{"compound": "Bi2STeI2", "system": "ultrathin sheet", "method": "SCAN", "remark": "doubtful", "ionization potential (IP) [eV]": 6.39}
{"compound": "GaO", "space_group": "Immm, orthorhombic", "method": "r2SCAN+D3(BJ)", "V/N [Å3/atom]": 13.2}
{"compound": "Sr3PtSn3", "space_group": "P-1", "system": "neutral Sr vacancy (15-fold site), 28-atom cell", "method": "optB88-vdW", "electronic density of states near the Fermi level (within about 0.4 eV) [states/eV per atom]": 0.473}
{"compound": "CaPdNi3B", "space_group": "P6/mmm, hexagonal", "system": "B-site C, 1 in 6", "method": "PET-OMat-S (machine-learned potential)", "substitutional energy [eV]": 0.86}
{"compound": "Ti6CoS2", "space_group": "P31m, trigonal", "system": "neutral Co-on-Ti antisite defect (11-fold site), 27-atom cell, from the pure elements", "method": "SOGGA", "remark": "doubtful: it includes the strain energy of another functional's geometry", "formation energy E_f [eV]": 1.57}
{"compound": "Mo4Rh5Zn", "space_group": "P4/mmm", "system": "(101) surface, 8.1 Å film", "method": "DFT-PBEsol", "γ_surf [J/m^2]": 3.01}
{"compound": "Na5HCl4 (11-20)", "space_group": "R-3m, rhombohedral", "system": "5.8 Å film", "method": "hybrid DFT (HSE06)", "ionization potential (IP) [eV]": 5.41}
{"compound": "In5AlP3As3", "space_group": "P1", "system": "neutral P vacancy (site 3 of 3), 24-atom cell", "method": "hybrid DFT (HSE06)", "theoretical width of the largest electronic gap close to EF [eV]": 0.286, "theoretical energy separation between the highest filled and lowest empty states [eV]": 0.000}